compound & symmetry & expt. & theory & result \\
\hline
monoclinic TiRu2IrO8 & P2/m, No. 10 & - & GGA-PBE & unit cell dimension a 4.558 Å; length of lattice vector b 3.112 Å; unit-cell parameter c 9.124 Å; density ρ 7.316 g/cc; avg. NN distance r_NN 1.976 Å; conventional unit-cell parameter β 90.00 degrees \\
cubic Laves phase SrPd2 & - & a = 7.8 Å (Cu2Mg type (C15), X-ray diffraction), density = 8.474 g/cm³ (Cu2Mg type (C15)) & GGA-PBE & unit cell dimension a 7.935 Å; density ρ 7.989 g/cc; avg. NN distance r_NN 2.967 Å \\